Computed values

DFT-PBEsol predicts that BaRu2SiP (I4mm, tetragonal) (uniaxially strained by -3% along [001]) has a density of electronic states g(E) within roughly 0.2 eV on either side of the Fermi level of 0.377 states/eV per atom, a ΔE vs. the undeformed cell of 3.335 meV per atom and a uniaxial tensile stress (negative in compression) of -1.954 GPa.
DFT-PBEsol gives Ru5RhPt2 (P3m1, trigonal) (uniaxially strained by +1.5% along [11-20]) a density of electronic states g(E) within roughly 0.2 eV on either side of the Fermi level of 1.022 states/eV per atom, a ΔE vs. the undeformed cell of 3.804 meV per atom and a uniaxial tensile stress (negative in compression) of 5.977 GPa.
DFT-r2SCAN gives W4C3 (R-3m, rhombohedral) a c33 of 542.1 GPa, a c44 of 142.9 GPa, a νH of 0.315, a longitudinal wave speed cL in a polycrystal of 5.684 km s⁻¹, a polycrystalline transverse sound velocity of 2.951 km s⁻¹ and a θD^el of 437.8 K.
DFT-PBEsol predicts that CaFeSi2 (Cmcm) (at 7.5 GPa) has a density of electronic states g(E) within roughly 0.2 eV on either side of the Fermi level of 0.745 states/eV per atom and a largest local spin magnetic moment μ_spin of 0.187 μB.